The Ca-Zn pair (Ca_{Ga}–Zn_{Ga}) in beta-Ga2O3 (charge -1, spin 1/2, on the Ga site with 4 O at a mean 1.84 Å and the Ga site with 6 O at a mean 2.00 Å, about C1 symmetry, nucleus: Zn with 4 O at 1.88 to 1.97 Å, part of the defect, 1.97 Å from the atom with the most spin) was studied in hybrid DFT (HSE06) (remark: the isotropic part lacks core polarization), where its isotropic hyperfine coupling constant of ⁶⁷Zn equals -13.8 MHz and its ⁶⁷Zn anisotropic hyperfine constant b (A∥ = a + 2b) equals -1.69 MHz.
Zn-site Ir (Ir_{Zn}) in wurtzite ZnO [P63mc] (charge 0, spin 3/2, about C3v symmetry, nucleus: Zn with 4 O at 1.96 to 1.98 Å, 3.26 Å from the atom with the most spin, mean of 6 alike) was studied in DD-PBE0 on HSE06 geometries (remark: the isotropic part lacks core polarization), where its isotropic hyperfine coupling constant of ⁶⁷Zn equals -1.37 MHz and its ⁶⁷Zn anisotropic hyperfine constant b (A∥ = a + 2b) equals -0.20 MHz.
Ga-site W (W_{Ga}) in ZnGaInO4 [P2/m] (Ga and Zn ordered in rows, charge +2, spin 1/2, about Cs symmetry, nucleus: Zn with 4 O at 1.92 to 2.06 Å, 3.3 Å from the atom with the most spin, mean of 2 alike) was studied in r2SCAN on HSE06 geometries (remark: sensitive to the k-mesh; the isotropic part lacks core polarization), where its isotropic hyperfine coupling constant of ⁶⁷Zn equals 0.99 MHz and its ⁶⁷Zn anisotropic hyperfine constant b (A∥ = a + 2b) equals 0.09 MHz.
Within PBEsol on HSE06 geometries, Sn-site Zn (Zn_{Sn}) in tetragonal rutile SnO2 (charge +1, spin 3/2, about Cs symmetry, nucleus: Zn with 3 O at 1.94 to 1.95 Å, part of the defect, 2.36 Å from the atom with the most spin) (remark: a lower, rearranged state exists; not a gapped ground state in this method; the isotropic part lacks core polarization) is found to have an isotropic hyperfine coupling constant of ⁶⁷Zn of -8.02 MHz and a ⁶⁷Zn anisotropic hyperfine constant b (A∥ = a + 2b) of 2.25 MHz.
The Mg-Zn pair (Mg_{Al}–Zn_{Al}) in alpha-Al2O3 [R-3c] (charge 0, spin 1, about C1 symmetry, nucleus: Zn with 6 O at 1.92 to 2.24 Å, part of the defect, 2.24 Å from the atom with the most spin) was studied in DD-PBE0 on HSE06 geometries (remark: the isotropic part lacks core polarization), where its isotropic hyperfine coupling constant of ⁶⁷Zn equals -60.9 MHz and its ⁶⁷Zn anisotropic hyperfine constant b (A∥ = a + 2b) equals -5.73 MHz.
Be on Al's site next to Zn on Al's site in wurtzite AlN [P63mc] (charge -1, spin 1/2, about Cs symmetry, nucleus: Zn with 4 N at 1.96 to 2.24 Å, part of the defect, 2.24 Å from the atom with the most spin) was studied in r2SCAN on HSE06 geometries (remark: the isotropic part lacks core polarization), where its isotropic hyperfine coupling constant of ⁶⁷Zn equals -45.4 MHz and its ⁶⁷Zn anisotropic hyperfine constant b (A∥ = a + 2b) equals 8.92 MHz.
Within PBEsol on HSE06 geometries, Mg-site Zn (Zn_{Mg}) in rock-salt MgO (charge +1, spin 1/2, about D2h symmetry, nucleus: Zn with 6 O at 2.02 to 2.13 Å, part of the defect, 2.02 Å from the atom with the most spin) (remark: not a gapped ground state in this method; the isotropic part lacks core polarization) is found to have an isotropic hyperfine coupling constant of ⁶⁷Zn of -27.3 MHz and a ⁶⁷Zn anisotropic hyperfine constant b (A∥ = a + 2b) of 13.2 MHz.